Calculated properties

HfTa2VC3 (R3m), neutral vacant Ta site (Va_Ta) (site 1 of 2), 28-atom cell, from the pure elements by r2SCAN+SOC => E_f 4.06 eV